Within LDA, a Cu1 Ga1 Y2(110) slab (P4/mmm) (9.7 Å film) is found to have a work function Φ of 3.64 eV.

an In1 Mg2 Rh3(110) slab (P4/mmm) (8.9 Å film) was studied in SCAN+rVV10, where its work function Φ equals 4.50 eV.

The (010) surface of MgNiIn (Pnma) (8.6 Å film) was studied in HSE03, where its work function Φ equals 4.01 eV.

a MAX-phase Hf$_{2}$AlC(10$\bar{1}$0) slab (8.4 Å film) was studied in HSE06, where its work function Φ equals 3.87 eV.

Within HSE06, a Ca1 Ga2 Ge1 Pd1(100) slab (I4mm) (8.2 Å film) is found to have a work function Φ of 3.90 eV.

Within PBEsol, an As2 Ca1 Ru2(100) slab (I4/mmm) (8.3 Å film) is found to have a work function Φ of 4.21 eV.

a Co1 Ge3 Ti4(101) slab (I4/mcm) (4.4 Å film) was studied in HSE06, where its work function Φ equals 4.21 eV.

a Ba1 Ca1 Sr4(110) slab (P4/mmm) (13.3 Å film) was studied in vdW-DF3-opt2 (remark: doubtful: the cells may differ in a second way, such as a distortion that only some of them made, so their differences needn't come from the stated change), where its work function Φ equals 2.75 eV.

Within PBEsol, an Al5 Co1 Cu4(100) slab (C2/m) (10.0 Å film) is found to have a work function Φ of 4.19 eV.

Within PBEsol, the (001) surface of LiCeSn2 (Cmcm) (6.8 Å film) is found to have a work function Φ of 3.88 eV.

A (11$\bar{2}$0)-oriented film of As2 Cu1 Y2 (about 8 Å thick (on the ordered crystal's own axes)) was studied in HSE06 (remark: doubtful: this k-mesh is coarse for a metal), where its work function Φ equals 3.52 eV.

a Ba3 La1 O4(110) slab (Pmn2$_{1}$) (11.5 Å film) was studied in r²SCAN, where its work function Φ equals 2.23 eV.

Within HSE06, an Al1 Pt1 Y2(110) slab (P4/mmm) (5.0 Å film) is found to have a work function Φ of 3.46 eV.

Within HISS, an Ir3 Rh1(100) slab (I4/mmm) (3.8 Å film) is found to have a work function Φ of 5.77 eV.

an Al2 Hf1 Sc4(0001) slab (R$\bar{3}$m) (7.3 Å film) was studied in optB88-vdW, where its work function Φ equals 2.81 eV.

A (010)-oriented film of As3 Fe2 Ti4 (about 11 Å thick ({10-10} on the underlying hexagonal axes)) was studied in optPBE-vdW, where its work function Φ equals 4.12 eV.